DFT results

With DFT (PBEsol), we obtain for Nb3Al5As (C2) a mean density of states in a window of roughly ±0.2 eV centred on EF of 0.369 states/eV per atom, an arithmetic mean of the Voigt and Reuss shear moduli of 71.93 GPa, a Hill-averaged Young's modulus of 184.1 GPa, a ν_VRH of 0.279, an aggregate compressional wave velocity VP of 6.500 km/s and a polycrystalline shear wave velocity of 3.596 km/s. Calculations on Ru₂O₅ (C2/m, monoclinic) with DFT (PBEsol) yield a mean density of states in a window of roughly ±0.2 eV centred on EF of 0.391 states/eV per atom, an arithmetic mean of the Voigt and Reuss shear moduli of 52.95 GPa, a Hill-averaged Young's modulus of 140.2 GPa, a ν_VRH of 0.324, an aggregate compressional wave velocity VP of 6.175 km/s and a polycrystalline shear wave velocity of 3.153 km/s.